Calculated properties

| formula | symmetry | case | functional | result |
|---|---|---|---|---|
| Mo3VS5Se3 | P3m1 | - | r2SCAN meta-GGA | D(E) averaged from about 0.4 eV below to about 0.4 eV above EF 0.103 states/eV per atom; spin polarisation of the electronic states near the Fermi level -45.89 %; maximum atom-resolved spin moment 0.955 μB |
| WTi3O8 | Immm | neutral Va_{O} (site 1 of 3), 36-atom cell | HSE06 hybrid DFT | D(E) averaged from about 0.4 eV below to about 0.4 eV above EF 0.158 states/eV per atom; spin polarisation of the electronic states near the Fermi level 76.85 %; net spin magnetization integrated over the cell 6 μB; maximum atom-resolved spin moment 0.824 μB |
| Ca2RhIr3Sn4 | C222 | Pb_{Sn} (site 2 of 3), 1 in 12 | r2SCAN+SOC | D(E) averaged from about 0.4 eV below to about 0.4 eV above EF 0.472 states/eV per atom |
| Nb3V4Sn2 | P-3m1 | - | DFT (PBEsol) | D(E) averaged from about 0.4 eV below to about 0.4 eV above EF 1.038 states/eV per atom |
| Ca2Mg5As3N2 | I4/mmm | neutral Va_{Ca}, 24-atom cell | HSE12s | D(E) averaged from about 0.4 eV below to about 0.4 eV above EF 0.497 states/eV per atom |
| Mg2Pt3Pd8 | P-1 | neutral Pt_{Pd} (next to 2 Mg, 8 Pd and 2 Pt), 26-atom cell | rev-vdW-DF2 | D(E) averaged from about 0.4 eV below to about 0.4 eV above EF 1.085 states/eV per atom |
| Ti2NbRu6Al3 | C2/m | - | DFT-LDA | D(E) averaged from about 0.4 eV below to about 0.4 eV above EF 0.697 states/eV per atom |
| SnGe15 | P-42m | In substituting for Ge (site 1 of 6), 3.33% In | DFT (PBEsol) | D(E) averaged from about 0.4 eV below to about 0.4 eV above EF 0.115 states/eV per atom |